Relaxed structures from a DFT study of Be on Cd's site in Mg3CdTe4 (P-43m)

They can include metastable forms and reference structures, such as a clean host or a free molecule. Learned potentials proposed many of the starting structures, and made any amorphous part.

A periodic cell (BeCd5Mg18Te24), relaxed in r2SCAN+rVV10:
48
Lattice="6.4584 -6.4584 6.4584 6.4584 -6.4584 -6.4584 6.4584 12.9167 0" pbc="T T T"
Be 12.913 6.458 -6.45
Te 7.907 -5.008 -5
Te 11.463 5.006 -5.002
Te 11.259 -1.673 -4.849
Te 8.114 1.673 -4.845
Mg 9.619 -6.466 -3.292
Mg 6.451 -3.288 -3.299
Mg 12.925 3.291 -3.299
Mg 9.756 6.468 -3.295
Mg 12.911 -3.231 -3.23
Mg 9.69 0.002 -3.249
Mg 6.458 3.231 -3.228
Te 11.235 -4.834 -1.673
Te 8.086 -1.672 -1.686
Te 11.293 1.675 -1.684
Te 8.139 4.834 -1.678
Te 4.798 -4.79 -1.625
Te 14.543 -1.621 -1.626
Te 4.823 1.621 -1.627
Te 14.575 4.792 -1.623
Te 11.459 -11.461 -1.44
Te 7.906 11.46 -1.441
Mg 9.75 -9.736 0.003
Cd 6.457 -6.457 -0.013
Cd 12.888 -6.433 0.006
Mg 9.684 -3.225 -0.004
Mg 16.204 -3.162 0.005
Cd 6.455 -0.05 -0.005
Cd 12.921 0.052 0.002
Mg 3.164 3.16 0.007
Mg 9.689 3.227 -0.006
Cd 6.486 6.431 0
Mg 9.622 9.739 -0.001
Te 8.087 -4.823 1.639
Te 11.286 -1.619 1.625
Te 8.085 1.621 1.623
Te 11.281 4.828 1.638
Te 11.247 -8.067 1.668
Te 4.826 -1.68 1.67
Te 14.547 1.685 1.675
Te 8.123 8.069 1.664
Mg 9.682 -0.001 3.24
Mg 9.612 -6.47 3.298
Mg 6.444 -3.293 3.3
Mg 12.918 3.294 3.299
Mg 9.752 6.471 3.298
Te 8.076 -1.633 4.844
Te 11.291 1.629 4.843

A periodic cell (BeCd5Mg18Te24, charge +2), relaxed in r2SCAN+rVV10 with forces of up to 0.11 eV/Å left:
48
Lattice="6.4584 -6.4584 6.4584 6.4584 -6.4584 -6.4584 6.4584 12.9167 0" pbc="T T T"
Te 11.308 -1.622 -4.825
Te 8.059 1.616 -4.82
Te 7.459 -5.459 -4.698
Te 11.923 5.468 -4.695
Mg 9.69 0.001 -3.251
Mg 9.687 -6.616 -3.138
Mg 6.295 -3.247 -3.139
Mg 13.086 3.248 -3.141
Mg 9.691 6.619 -3.138
Te 11.242 -4.824 -1.695
Te 8.097 -1.684 -1.717
Te 14.485 -1.556 -1.677
Te 4.891 1.551 -1.674
Te 11.286 1.685 -1.718
Te 8.137 4.821 -1.699
Te 8.163 -8.153 -1.453
Te 11.218 8.15 -1.452
Mg 15.759 -3.604 -0.437
Mg 3.6 3.587 -0.431
Cd 12.817 -6.442 0.022
Mg 9.685 -3.225 -0.039
Cd 6.521 -0.074 0.014
Cd 12.854 0.065 0.012
Mg 9.689 3.219 -0.041
Cd 6.555 6.431 0.017
Mg 3.126 -3.113 0.063
Mg 16.248 3.106 0.064
Cd 12.917 6.454 0.07
Te 8.115 -4.798 1.617
Te 11.263 -1.635 1.601
Te 8.108 1.634 1.601
Te 11.259 4.793 1.616
Te 11.25 -8.097 1.671
Te 4.838 -1.643 1.659
Te 14.533 1.639 1.659
Te 8.122 8.092 1.667
Mg 9.62 -6.451 3.229
Mg 6.459 -3.289 3.224
Mg 12.902 -3.201 3.193
Mg 9.686 -0.001 3.186
Mg 6.468 3.201 3.19
Mg 12.915 3.288 3.227
Mg 9.753 6.447 3.226
Te 8.012 -1.582 4.799
Te 11.36 1.578 4.8
Te 7.943 -7.945 4.915
Te 4.972 -4.974 4.91
Be 12.913 6.46 6.108

A periodic cell (BeCd11Mg36Te48), relaxed in r2SCAN+rVV10:
96
Lattice="6.4584 12.9167 6.4584 6.4584 6.4584 -12.9167 -6.4584 12.9167 -6.4584" pbc="T T T"
Te 1.454 20.827 -17.918
Mg 0.005 16.207 -16.214
Te 1.631 17.742 -14.552
Te 4.817 27.462 -14.555
Be 6.459 6.458 -12.914
Mg 3.291 9.629 -12.915
Mg 3.23 16.15 -12.914
Cd -0.002 19.374 -12.909
Mg 3.222 22.592 -12.932
Te 4.83 11.285 -11.286
Te 1.633 14.554 -11.276
Te -1.637 17.739 -11.278
Te 4.824 17.748 -11.274
Te 1.634 21.01 -11.277
Te 4.827 24.18 -11.292
Mg 3.298 6.46 -9.755
Mg 6.462 9.624 -9.755
Mg 3.235 12.918 -9.686
Mg -0.007 16.146 -9.676
Mg 6.466 16.156 -9.682
Mg 3.225 19.378 -9.675
Mg 0.006 22.611 -9.682
Mg 6.465 22.597 -9.681
Mg 3.246 25.841 -9.703
Te 4.828 8.092 -8.097
Te 8.084 11.242 -8.135
Te 1.639 11.28 -8.095
Te -1.642 14.543 -8.088
Te 4.828 14.559 -8.091
Te 1.623 17.751 -8.073
Te 8.097 17.751 -8.084
Te 4.811 21.023 -8.078
Te 1.646 24.215 -8.098
Te 8.122 24.164 -8.074
Te 4.846 27.498 -8.135
Te 11.46 20.833 -7.908
Mg 3.238 9.689 -6.458
Cd 0.006 12.915 -6.459
Cd 6.491 12.919 -6.478
Mg -3.295 16.076 -6.452
Mg 3.233 16.153 -6.451
Mg 9.757 16.213 -6.458
Cd 6.454 19.385 -6.454
Cd 6.452 25.832 -6.463
Mg 3.236 29.065 -6.473
Cd -0.021 19.377 -6.426
Mg 3.212 22.613 -6.438
Te 11.468 17.921 -5.004
Te 8.139 14.583 -4.851
Te 1.639 8.092 -4.823
Te -1.637 11.281 -4.829
Te 4.844 11.294 -4.832
Te 1.639 14.551 -4.823
Te -1.676 17.698 -4.833
Te 4.821 17.756 -4.814
Te 1.607 21.04 -4.777
Te 8.089 21.017 -4.816
Te 4.784 24.222 -4.791
Mg -3.292 12.915 -3.293
Mg 3.228 6.454 -3.22
Mg 0.002 9.692 -3.231
Mg 3.242 12.921 -3.231
Mg -0.015 16.133 -3.234
Mg 6.481 16.156 -3.244
Mg -3.232 19.364 -3.233
Mg 3.214 19.38 -3.214
Mg 6.444 22.609 -3.223
Mg -0.002 22.668 -3.158
Mg 3.157 25.827 -3.163
Te -1.667 14.53 -1.667
Te 8.13 17.764 -1.674
Te 1.631 4.818 -1.627
Te -1.637 8.099 -1.639
Te 4.824 8.1 -1.63
Te 1.643 11.289 -1.635
Te 4.841 14.565 -1.645
Te 1.625 17.721 -1.63
Te 4.785 21.037 -1.615
Te 1.452 24.374 -1.45
Cd 0.008 6.473 0
Mg 3.237 9.699 0.01
Cd 0.001 12.928 0
Cd 6.465 12.925 -0.003
Mg 3.238 16.139 0.008
Cd -0.004 19.369 -0.004
Cd 6.458 19.368 -0.006
Mg 3.164 22.66 -0.001
Te 1.643 8.103 1.642
Te 4.834 11.295 1.641
Te 8.1 14.557 1.63
Te 1.637 20.997 1.636
Te 1.666 14.539 1.665
Te 4.848 17.702 1.666
Mg 3.236 19.361 3.232
Mg 3.292 12.926 3.294
Mg 6.457 16.077 3.295

A periodic cell (BeCd5Mg18Te24, charge +2), relaxed in HSE06:
48
Lattice="6.4584 -6.4584 6.4584 6.4584 -6.4584 -6.4584 6.4584 12.9167 0" pbc="T T T"
Te 11.299 -1.623 -4.837
Te 8.071 1.619 -4.833
Te 7.441 -5.476 -4.703
Te 11.938 5.481 -4.703
Mg 9.689 0.001 -3.251
Mg 9.688 -6.623 -3.136
Mg 6.294 -3.242 -3.134
Mg 13.084 3.241 -3.136
Mg 9.688 6.624 -3.136
Te 11.24 -4.83 -1.699
Te 8.096 -1.684 -1.713
Te 14.487 -1.568 -1.675
Te 4.887 1.563 -1.673
Te 11.283 1.683 -1.713
Te 8.137 4.825 -1.702
Te 8.163 -8.157 -1.452
Te 11.216 8.154 -1.452
Mg 15.771 -3.597 -0.432
Mg 3.595 3.587 -0.43
Cd 12.817 -6.444 0.021
Mg 9.683 -3.232 -0.038
Cd 6.522 -0.064 0.009
Cd 12.854 0.057 0.009
Mg 9.691 3.227 -0.039
Cd 6.556 6.435 0.017
Mg 3.127 -3.111 0.068
Mg 16.247 3.105 0.069
Cd 12.918 6.455 0.071
Te 8.11 -4.802 1.622
Te 11.265 -1.638 1.599
Te 8.107 1.637 1.598
Te 11.264 4.798 1.621
Te 11.251 -8.098 1.674
Te 4.843 -1.638 1.658
Te 14.53 1.635 1.659
Te 8.12 8.092 1.67
Mg 9.622 -6.448 3.233
Mg 6.46 -3.287 3.228
Mg 12.913 -3.204 3.185
Mg 9.686 -0.001 3.173
Mg 6.457 3.202 3.183
Mg 12.913 3.284 3.23
Mg 9.751 6.445 3.231
Te 8.019 -1.579 4.799
Te 11.353 1.576 4.8
Te 14.393 4.98 4.922
Te 11.439 7.933 4.92
Be 12.915 6.458 6.096

A periodic cell (BeCd5Mg18Te24), relaxed in HSE06:
48
Lattice="6.4584 -6.4584 6.4584 6.4584 -6.4584 -6.4584 6.4584 12.9167 0" pbc="T T T"
Be 12.913 6.458 -6.45
Te 7.907 -5.008 -5
Te 11.463 5.006 -5.002
Te 11.259 -1.673 -4.849
Te 8.114 1.673 -4.845
Mg 9.619 -6.466 -3.292
Mg 6.451 -3.288 -3.299
Mg 12.925 3.291 -3.299
Mg 9.756 6.468 -3.295
Mg 12.911 -3.231 -3.23
Mg 9.69 0.002 -3.249
Mg 6.458 3.231 -3.228
Te 11.235 -4.834 -1.673
Te 8.086 -1.672 -1.686
Te 11.293 1.675 -1.684
Te 8.139 4.834 -1.678
Te 4.798 -4.79 -1.625
Te 14.543 -1.621 -1.626
Te 4.823 1.621 -1.627
Te 14.575 4.792 -1.623
Te 11.459 -11.461 -1.44
Te 7.906 11.46 -1.441
Mg 9.75 -9.736 0.003
Cd 6.457 -6.457 -0.013
Cd 12.888 -6.433 0.006
Mg 9.684 -3.225 -0.004
Mg 16.204 -3.162 0.005
Cd 6.455 -0.05 -0.005
Cd 12.921 0.052 0.002
Mg 3.164 3.16 0.007
Mg 9.689 3.227 -0.006
Cd 6.486 6.431 0
Mg 9.622 9.739 -0.001
Te 8.087 -4.823 1.639
Te 11.286 -1.619 1.625
Te 8.085 1.621 1.623
Te 11.281 4.828 1.638
Te 11.247 -8.067 1.668
Te 4.826 -1.68 1.67
Te 14.547 1.685 1.675
Te 8.123 8.069 1.664
Mg 9.682 -0.001 3.24
Mg 9.612 -6.47 3.298
Mg 6.444 -3.293 3.3
Mg 12.918 3.294 3.299
Mg 9.752 6.471 3.298
Te 8.076 -1.633 4.844
Te 11.291 1.629 4.843

A periodic cell (BeCd5Mg18Te24, charge +2), relaxed in DD-RSH-CAM:
48
Lattice="6.4584 -6.4584 6.4584 6.4584 -6.4584 -6.4584 6.4584 12.9167 0" pbc="T T T"
Te 11.292 -1.628 -4.837
Te 8.077 1.624 -4.834
Te 7.439 -5.478 -4.696
Te 11.94 5.483 -4.696
Mg 9.689 0.001 -3.253
Mg 9.688 -6.623 -3.135
Mg 6.293 -3.242 -3.132
Mg 13.085 3.242 -3.135
Mg 9.688 6.624 -3.135
Te 11.236 -4.826 -1.703
Te 8.101 -1.689 -1.719
Te 14.489 -1.574 -1.681
Te 4.885 1.569 -1.678
Te 11.279 1.688 -1.719
Te 8.141 4.822 -1.707
Te 8.169 -8.163 -1.455
Te 11.209 8.16 -1.455
Mg 15.773 -3.595 -0.432
Mg 3.593 3.585 -0.431
Cd 12.817 -6.447 0.021
Mg 9.683 -3.233 -0.038
Cd 6.522 -0.064 0.008
Cd 12.855 0.057 0.008
Mg 9.692 3.228 -0.039
Cd 6.557 6.437 0.017
Mg 3.127 -3.11 0.071
Mg 16.248 3.105 0.072
Cd 12.918 6.455 0.07
Te 8.114 -4.798 1.626
Te 11.262 -1.643 1.602
Te 8.111 1.642 1.601
Te 11.26 4.794 1.625
Te 11.246 -8.103 1.681
Te 4.839 -1.643 1.664
Te 14.534 1.64 1.665
Te 8.125 8.097 1.677
Mg 9.622 -6.447 3.235
Mg 6.46 -3.287 3.229
Mg 12.916 -3.203 3.182
Mg 9.686 -0.001 3.169
Mg 6.454 3.202 3.18
Mg 12.912 3.284 3.232
Mg 9.751 6.444 3.232
Te 8.024 -1.582 4.793
Te 11.348 1.578 4.795
Te 14.395 4.978 4.922
Te 11.437 7.935 4.92
Be 12.915 6.458 6.095

A periodic cell (BeCd5Mg18Te24), relaxed in DD-RSH-CAM with forces of up to 0.10 eV/Å left:
48
Lattice="6.4584 -6.4584 6.4584 6.4584 -6.4584 -6.4584 6.4584 12.9167 0" pbc="T T T"
Be 12.913 6.458 -6.449
Te 7.91 -5.003 -4.994
Te 11.46 5.002 -4.996
Te 11.252 -1.676 -4.844
Te 8.12 1.677 -4.841
Mg 9.619 -6.467 -3.293
Mg 6.449 -3.289 -3.298
Mg 12.926 3.292 -3.299
Mg 9.756 6.469 -3.296
Mg 12.91 -3.231 -3.23
Mg 9.69 0.002 -3.246
Mg 6.458 3.231 -3.229
Te 11.23 -4.831 -1.679
Te 8.089 -1.678 -1.691
Te 11.29 1.681 -1.688
Te 8.144 4.831 -1.684
Te 4.793 -4.788 -1.628
Te 14.549 -1.624 -1.632
Te 4.818 1.624 -1.633
Te 14.581 4.79 -1.626
Te 17.912 1.458 -1.444
Te 7.911 11.458 -1.445
Mg 9.75 -9.736 0.003
Cd 6.457 -6.457 -0.013
Cd 12.889 -6.433 0.005
Mg 9.683 -3.227 -0.004
Mg 16.205 -3.161 0.006
Cd 6.455 -0.05 -0.007
Cd 12.921 0.052 0.001
Mg 3.163 3.159 0.008
Mg 9.69 3.228 -0.006
Cd 6.486 6.431 -0.001
Mg 9.622 9.739 0
Te 8.09 -4.818 1.645
Te 11.28 -1.622 1.63
Te 8.091 1.624 1.627
Te 11.277 4.823 1.644
Te 11.244 -8.072 1.672
Te 4.823 -1.684 1.673
Te 14.55 1.689 1.678
Te 8.126 8.074 1.667
Mg 9.682 -0.001 3.242
Mg 9.612 -6.47 3.297
Mg 6.442 -3.294 3.301
Mg 12.92 3.295 3.3
Mg 9.752 6.472 3.297
Te 8.079 -1.639 4.84
Te 11.289 1.636 4.838
